{"formula": "Mo(110) (clean surface)", "case": "reaction Mo(NtBu)2(NMe2)2 → Mo(NtBu)(NMe2)2* + NtBu* (Mo(NtBu)2(NMe2)2 = bis(tert-butylimido)bis(dimethylamido)molybdenum) at a full inhibitor layer of acetylacetone (enol) (bound by Hacac → C5H7O2* + ½ H2; 3.3 per nm²), less one molecule per cell,, 1.54 nm² periodic slab model", "xc": "r²SCAN+rVV10", "remark": "not checked against measurements; from a constrained structure, not a true saddle; its electronic state is in doubt", "transition-state energy relative to the separated reactants [eV]": 3.65, "barrier height measured from the adsorbed state [eV]": 4.61, "change in transition-state energy due to the inhibitor (inhibited − uninhibited, most favorable site on each) [eV]": 8.48}
{"formula": "pristine TiN(100)", "case": "reaction [C4H9S]* + MoOF4 → F* + [C4H9S]MoOF3* at a full inhibitor layer of butanethiol (bound by BuSH → C4H9S* + ½ H2; 5.6 per nm²), 1.78 nm² periodic slab model", "xc": "rev-vdW-DF2//r²SCAN+rVV10", "remark": "not checked against measurements; from a constrained structure, not a true saddle; the reference layer relaxed to a lower form; the top may be a constrained point on the way into the layer", "transition-state energy relative to the separated reactants [eV]": 0.89}